Computed values

Bi5PbBa4 (space group C2/m, #12) by a calculation of the electrons' pair interaction (RPA screening on LDA's bands) -> screened Coulomb interaction parameter μ 0.26
Ca2Ba (space group Fd-3m, #227) by a calculation of the electrons' pair interaction (RPA screening on LDA's bands) -> screened Coulomb interaction parameter μ 0.28
Sn6SbAs7 (space group R-3, #148) by a calculation of the electrons' pair interaction (RPA screening on LDA's bands) -> screened Coulomb interaction parameter μ 0.17